Compound & Symmetry & Case & Theory & Lowest optical phonon frequency at Γ (imaginary shown as negative) [1/cm] \\
\hline
ReNbS$_4$ & P$\bar{6}$m2, hexagonal & - & PBE+D3(BJ) & 30.50 \\
Al3As2Sb & P3m1 & -0.75% uniaxial strain along [0001] & DFT-PBEsol & 49.50 \\